DFT results

w-aluminum nitride, As_Al, overall spin moment 0 μB when the defect charge is 0, 1 μB when it is -1 by HSE (remark: one charge is never the lowest (negative U); the carrier changes its orbital on the way; such barriers missed their lab check, and real ones can be far lower) → ΔEb for e⁻ capture (Marcus), initial charge state 0 0.05 eV, Marcus hole-capture barrier, q = -1 1.64 eV
3C-gallium phosphide, Ag_Ga, overall spin moment 2 μB when the defect charge is 0, 1 μB when it is -1 by HSE (remark: the spin is unsure; such barriers missed their lab check, and real ones can be far lower) → Marcus hole-capture barrier, q = -1 0.22 eV